How well do first-principles methods describe Sc3Ni20B6 (Fm-3m)?

Lattice constant a. Calculations give 10.62 Å with PBE. Experiment gives 10.585 Å (W2Cr21B6 type (tau)).